When GeSiN2O (Cm) (+1.5% (001) biaxial strain, out-of-plane dimension fixed) is calculated with DFT (PBEsol), the strain energy is 5.119 meV per atom and the average in-plane stress (tensile positive) is 4.256 GPa.
We ran MS1 on NaIrTe2 (P63/mmc) (biaxially strained by +1.5% in the (0001) plane) and found that its strain energy is 4.544 meV per atom and its average in-plane stress (tensile positive) is 1.959 GPa.
We ran N12 on InAlPAs (R3m) (-0.5% biaxial strain in the (0001) plane) and found that its strain energy is 0.626 meV per atom and its average in-plane stress (tensile positive) is -0.800 GPa.
When Sc2InAlN4 (R-3m) (+1% uniaxial strain along [0001]) is calculated with DFT (PBEsol), the strain energy is 1.268 meV per atom and the stress along the uniaxial loading direction (positive for tension) is 3.853 GPa.
We ran DFT (PBEsol) on Ga2MoWO8F2 (P-4m2) (-1.6% [100] uniaxial strain) and found that its strain energy is 1.907 meV per atom and its stress along the uniaxial loading direction (positive for tension) is -2.877 GPa.
When In2Ga4PAs5 (Pmm2) (-1.2% [001] uniaxial strain) is calculated with SevenNet-l3i5+D3(BJ) (machine-learned potential), the strain energy is 0.604 meV per atom and the stress along the uniaxial loading direction (positive for tension) is -0.656 GPa.
When fergusonite LuNbO4 (+0.8% [100] uniaxial strain) is calculated with DFT (r2SCAN), the strain energy is 0.265 meV per atom and the stress along the uniaxial loading direction (positive for tension) is 0.869 GPa.
We ran PET-OMAD-S (machine-learned potential) on Ag (Fm-3m) (+1.5% (110) biaxial strain, out-of-plane dimension fixed) and found that its strain energy is 5.423 meV per atom and its average in-plane stress (tensile positive) is 3.422 GPa.